Simulation summary

TaWO4 (space group Pmn21), (100) surface, 5.5 Å film by LDA (remark: doubtful: it includes the strain energy of another functional's geometry) => γ_surf 1.7 J/m2
Ba1 Bi1 La1(100) slab (space group No. 139), 4.9 Å thick film by PBEsol => γ_surf 0.6 J/m2
hafnium germanate (HfGeO4) (space group No. 18), (001) surface plane, 11.0 Å thick film by r2SCAN (remark: doubtful: the cell's symmetry or starting geometry may have kept it from a lower structure) => γ_surf 3.1 J/m2
Cd3Zn2S5 (space group C2), (100) surface, 13.4 Å film by r²SCAN+D4 (remark: doubtful: it includes the strain energy of another functional's geometry) => γ_surf 1.0 J/m2
Co1 Cr2 Se4(110) slab (space group No. 12), 3.4 Å thick film by HSE06 (remark: doubtful: it includes the strain energy of another functional's geometry) => γ_surf 0.5 J/m2
CoB (space group Pnma), (110) surface, 7.8 Å film by PBEsol => γ_surf 3.2 J/m2
Ca2 Ga2 Mg2 Sr1(11-20) slab (space group No. 166), 4.8 Å thick film by PBEsol => γ_surf 0.7 J/m2
Fe4 Hf5 Mn1(110) slab (space group No. 123), 8.8 Å thick film by r2SCAN (remark: doubtful) => γ_surf 2.1 J/m2
Ni2 Sn1 Y2(010) slab (space group No. 71), 5.6 Å thick film by HSE12 (remark: doubtful: it includes the strain energy of another functional's geometry) => γ_surf 1.3 J/m2
Co1 Mo3 Ni2 Si3(100) slab (space group No. 44), 7.4 Å thick film by PBEsol => γ_surf 2.1 J/m2
Ga3AlBAs5 (space group Cm), (010) surface, 3.9 Å film by PBEsol+D3(BJ) (remark: doubtful: it includes the strain energy of another functional's geometry) => γ_surf 0.9 J/m2
Ni5 Pt3(110) slab (space group No. 123), 5.6 Å thick film by HSE06 (remark: doubtful: it includes the strain energy of another functional's geometry) => γ_surf 1.7 J/m2
Sr3MgIn2 (space group P4/mmm), (110) surface, 8.6 Å film by r2SCAN => γ_surf 0.6 J/m2
Ag1 In2 Na1 Te4(100) slab (space group No. 121), 9.6 Å thick film by HSE06 => γ_surf 0.5 J/m2
Ag1 B1 Se2(110) slab (space group No. 122), 8.0 Å thick film by vdW-DF-C09 (remark: doubtful: it includes the strain energy of another functional's geometry) => γ_surf 0.4 J/m2
As1 In4 P3(11-20) slab (space group No. 156), 4.2 Å thick film by PBEsol => γ_surf 0.5 J/m2
Cd2 Mg1 S2 Se1(100) slab (space group No. 44), 10.4 Å thick film by MACE-MPA-0 (machine-learned potential) => γ_surf 0.4 J/m2
TaMo8 (space group I4/mmm), (110) surface, 20.0 Å film by PET-MAD-S 1.6 (machine-learned potential) => γ_surf 3.0 J/m2
Al1 W1(111) slab (space group No. 227), 10.8 Å thick film by PBEsol => γ_surf 2.3 J/m2
V5Al3 (space group I-4m2), (100) surface, 5.5 Å film by HSE06 (remark: doubtful: it includes the strain energy of another functional's geometry) => γ_surf 2.5 J/m2
orthorhombic yttrium orthoferrite(001) slab, 5.1 Å thick film by PET-OMat-S (machine-learned potential) => γ_surf 1.2 J/m2
Se1 Te2 Zn3(010) slab (space group No. 9), 18.8 Å thick film by HISS+SOC (remark: doubtful: it includes the strain energy of another functional's geometry) => γ_surf 0.4 J/m2
Ag2 Au1 Ga1 La4(11-20) slab (space group No. 166), 7.9 Å thick film by r²SCAN+SOC => γ_surf 0.8 J/m2
Cs2VCl4Br2 (space group I4/mmm), (100) surface, 11.0 Å film by LDA (remark: doubtful: it includes the strain energy of another functional's geometry) => γ_surf 0.2 J/m2